{"compound": "BiSb5Se6Te3", "space_group": "Cm", "system": "ultrathin sheet, 1-layer", "method": "r²SCAN+D3(BJ)", "cleavage energy [J/m²]": 0.32}
{"compound": "U4Co3PtSn2", "space_group": "Amm2", "method": "SevenNet-0 (machine-learned potential)", "formation energy [eV per atom]": -0.33}
{"compound": "La3FeAl3Si2", "space_group": "P-62m", "system": "(10-10)-oriented surface, 18.3 Å thick", "method": "vdW-DF3-opt1", "work function [eV]": 3.08}
{"compound": "BaNi3Ge2", "space_group": "P63/mmc", "system": "indium dopant on a germanium site (In_Ge), 1/12 substitution", "method": "DFT (r2SCAN)", "density of states within about 0.4 eV of the Fermi level [states/eV per atom]": 0.614}
{"compound": "La2Pt3InSi4", "space_group": "P-4m2", "system": "neutral lanthanum vacancy defect (Vac_La), 30-atom simulation cell, with respect to the elemental phases", "method": "r²SCAN+D3(BJ)", "remark": "doubtful: it includes the strain energy of another functional's geometry", "formation energy [eV]": 5.12}
{"compound": "LiNbO3-type ZnSnO3", "space_group": "R3c", "system": "rhenium dopant on a zinc site (Re_Zn), 1/8 substitution", "method": "MACE-MPA-0+D3(BJ) (machine-learned potential)", "substitution energy [eV]": 3.23}
{"compound": "TaW2SnS8", "space_group": "Cm", "system": "ultrathin sheet, 1-layer", "method": "r²SCAN+D3(BJ)", "work function [eV]": 5.96}
{"compound": "CoTa2Se6", "space_group": "C2/m", "method": "rev-vdW-DF2", "volume [Å³ per atom]": 21.5}